{"formula": "a-InGaZnO4 obtained at a quenching rate of 270 K ps⁻¹", "case": "O atom (bonded to 1 Ga and 2 Zn at 1.89 to 1.96 Å), defect-free, quenched sample 6", "xc": "HSE06 on r²SCAN geometries", "remark": "such values missed their lab check; a learned potential made the glass", "¹⁷O quadrupolar coupling constant C_Q [MHz]": 5.52}